DFT results

## Hf3TiSe8 in No. 12
hybrid DFT (HSE06) results
calculated Eg: 0.35 eV

## BaCa2P2 in P-3m1, +1.5% uniaxial strain along [11-20]
DFT (r2SCAN) results
a-axis lattice constant: 4.767 Å
c: 7.818 Å
calculated density: 2.986 g/cm^3
mean nearest-neighbor separation: 2.976 Å
shortest center-to-vertex distance in the Ba coordination polyhedron: 3.397 Å
d_max from Ba to its first coordination shell: 3.444 Å